Computed values

| Compound | Symmetry | Functional | Result |
|---|---|---|---|
| La$_{3}$RuC$_{3}$ | Cmcm | DFT-r2SCAN | field gradient Vzz (Ru) 8.93 ×10²¹ V/m²; field gradient's asymmetry (Ru) 0.78; quadrupole coupling size (Ru) 99.4 MHz; highest NQR line (Ru) 27.2 MHz |
| La$_{3}$Rh$_{7}$Sn$_{2}$ | R$\bar{3}$m | DFT-r2SCAN | field gradient Vzz (Sn) -15.6 ×10²¹ V/m²; field gradient's asymmetry (Sn) 0.00 |